Pd-Au-Al compound PdAuAl2 in Fm-3m, cubic by WC => density of states within about 0.4 eV of the Fermi energy 0.218 states/eV per atom
Mn6S3SeTe2 in Cm, monoclinic by DFT-PBEsol => density of states within about 0.4 eV of the Fermi energy 0.635 states/eV per atom, spin polarization near the Fermi level -56.99 %, max. atomic spin moment m_s 4.135 Bohr magnetons
Mo6Ni7 in R-3m by v2-sregTM => density of states within about 0.4 eV of the Fermi energy 1.186 states/eV per atom
tungsten cobalt nickel silicide (WCo4NiSi9) in R3m, rhombohedral, ε_[1-100] = -3.6%, uniaxial by WC => density of states within about 0.4 eV of the Fermi energy 0.340 states/eV per atom